Simulation summary

With DFT (r2SCAN), we obtain for CdPdF₆ in No. 148 a mass-specific isochoric heat capacity at 298 K of 0.495 J g⁻¹ K⁻¹.
With DFT (r2SCAN), we obtain for ZnHf(SO₄)₃ in No. 161 a mean optical dielectric constant of 2.58.
With HSE06 with spin–orbit coupling, we obtain for electrons in In3GaO6 in Cmc21 a maximum PF/τ at 300 K of 1.9 ×10¹⁰ W/(m K² s), a maximum PF/τ at 600 K of 5.3 ×10¹⁰ W/(m K² s) and a maximum PF/τ at 900 K of 9.5 ×10¹⁰ W/(m K² s).
With r²SCAN with spin–orbit coupling, we obtain for holes in LaTiO2N in I212121 a thermoelectric power at 300 K and a carrier density of 1e+18 cm⁻³ of 611 uV/K, a thermoelectric power at 300 K and a carrier density of 1e+19 cm⁻³ of 413 uV/K, a thermoelectric power at 300 K and a carrier density of 1e+20 cm⁻³ of 219 uV/K and a thermoelectric power at 300 K and a carrier density of 1e+21 cm⁻³ of 55 uV/K.